Task: estimate the DFT-PBE result for body-centered cubic Ag.
Answer: density of states within about 0.2 eV of the Fermi level 0.289 states/eV per atom, mean Fermi velocity 13.62 10⁵ m/s, elastic constant C11 83.15 GPa, elastic constant C12 91.93 GPa and elastic constant C44 52.37 GPa

Q: What does PET-OMat-S (machine-learned potential) give for Cd2AlNbS6 [R3]?
A: The volume is 21.9 Å³/atom.

Q: What does EAM (force field) give for TiCoAl2 [I4/mmm] (remark: doubtful: it relaxed to a cell whose proportions differ from the given one's by over 8%; without LO-TO splitting)?
A: The top optical phonon is 297 cm-1.

Q: What does SCAN give for Pt3Cu [Pmmm] (-2.4% [001] uniaxial strain)?
A: The density of states within about 0.2 eV of the Fermi level is 1.189 states/eV per atom and the mean Fermi velocity is 3.022 10⁵ m/s.